With DFT-PBEsol, we obtain for CaSr3S4 [P4/mmm] a cell volume per atom of 25.6 Å3/atom.
With DFT-PBEsol, we obtain for SrPdCu2 [R-3m] (same cell size and shape as SrAgCu2) an average Fermi velocity of 6.602 10⁵ m/s, an intraband plasma frequency ωp (isotropic average) of 5.490 eV, a bare in-plane plasma frequency ωp,ab of 6.189 eV, a Drude plasma energy ħω_p along the c axis of 3.715 eV, a direction-averaged ρλ of 12.74 10⁻¹⁶ Ω m² and an ab-plane ρ × λ of 10.10 10⁻¹⁶ Ω m².
Calculations on Sr2PBr [I4_1/amd] with optB88-vdW yield a Debye temperature ΘD from the average sound velocity of 259.0 K.
Calculations on SrPb5Te6 [C2/m] with DFT-HSE06 yield an average electron effective mass of 0.17 m0.
Calculations on Ba2CuO3 [Immm] with MACE-MPA-0 (machine-learned potential) yield a cell volume per atom of 17.5 Å3/atom.
Calculations on Sr2Au [I4/mmm] with DFT (LDA) yield a cell volume per atom of 32.7 Å3/atom.
Calculations on AgAl3 [Pmmn] with DFT-HSE06 yield a near-Fermi-level density of states (DOS, window half-width ≈ 0.2 eV) of 0.254 states/eV per atom.
Calculations on Mg2SrS3 [P-3m1] with TASK yield an average electron effective mass of 0.48 m0.
Calculations on NbSnS2Se2 [P-3m1] (+1.2% (0001) biaxial strain) with HSE06+D3(BJ) yield a lowest optical phonon frequency at Γ (imaginary shown as negative) of 38.49 1/cm.
Experiment gives unstrained CaMoO4 (powellite, tetragonal, I41/a) a refractive index of 1.974 (at 589 nm). Calculations on scheelite-type CaMoO4 [I41/a] (-0.5% biaxial strain in the (110) plane) with HSE06+BSE yield a lowest direct exciton binding energy of 1.405 eV, a photon energy of the first optically allowed exciton resonance of 3.971 eV and a n_BSE(589 nm) of 2.082.
Experimentally, unstrained SiC (hexagonal, P63mc) has a band gap of 3.26 eV. Calculations on SiC [P42/mnm] (-2% uniaxial strain along [100]) with PBE0 yield a theoretical band-gap energy of 3.71 eV.
Calculations on Sn3HfO8 [P-4m2] (P = 2.5 GPa) with PET-MAD-S 1.6+D3(BJ) (machine-learned potential) (remark: without LO-TO splitting) yield a maximum zone-center phonon frequency (no LO-TO splitting) of 781 1/cm.
Calculations on CsRbK2I4 [P2/m] with WC yield an average electron effective mass of 0.32 m0.
With DFT (LDA), we obtain for Ti2CoPb [F-43m] (on the lattice of Ti2CoAl) a magnetic moment of 0.68 μ_B/atom.
Calculations on CoTaO3 [R-3] with DFT-PBEsol yield a stiffness matrix element C44 of 42.99 GPa, a max. atomic spin moment ms of 1.891 μ_B, a Poisson's ratio νH in the Hill approximation of 0.389, a longitudinal wave velocity of the polycrystalline aggregate of 4.896 km s⁻¹, an isotropic aggregate VS of 2.091 km s⁻¹ and a Debye temperature ΘD from the average sound velocity of 319.0 K.
With DFT-r2SCAN, we obtain for WTiSi3C5 [P3m1] a cell volume per atom of 11.4 Å3/atom.